At the LDA level, C5H4N2Se2 [P21/m] (-1% biaxial strain in the (010) plane) shows a calculated Eg of 0.00 eV.
According to B3PW91, hexaiodobenzene (C6I6) [P2_1/c, No. 14] has a calculated Eg of 2.48 eV.